Computed values

With r2SCAN + T-matrix and Boltzmann transport, we obtain for As on B's site in zinc-blende BP [F-43m] (charge +1, 1 unpaired electron, no free-carrier scattering, 1e20 defects/cm³) (remark: this method missed its lab check on dopants that give free carriers; leaves out scattering by the defect's spin or reorientation) a lattice thermal conductivity κ_L at 200 K of 221 W/m-K, a lattice thermal conductivity κ_L at 400 K of 114 W/m-K and a lattice thermal conductivity κ_L at 600 K of 83.3 W/m-K.